At the r2SCAN level, NiCoS₄ [#14] (temperature: 300) shows a 4ph scattering rate Γ_4ph normalised by the total rate for heat-carrying modes at 300 K (BTE with r2SCAN force constants) of 8.3 % and a phonon mean free path at 50% cumulative lattice thermal conductivity at 300 K (BTE, r2SCAN) of 21.7 nm.
According to r2SCAN, Sr3Ni4In4 [I-43m] (temperature: 300) has a 4ph scattering rate Γ_4ph normalised by the total rate for heat-carrying modes at 300 K (BTE with r2SCAN force constants) of 6.5 %.